Ga₅AlAs₅P (#156) | GGA-PBEsol | elastic modulus C13: 30.96 GPa | elastic modulus C33: 159.3 GPa | elastic modulus C44: 34.92 GPa | Poisson's ratio (Voigt–Reuss–Hill average): 0.250 | estimated Vickers hardness (empirical correlation): 6.535 GPa | longitudinal sound velocity vl (polycrystalline): 5.167 km s⁻¹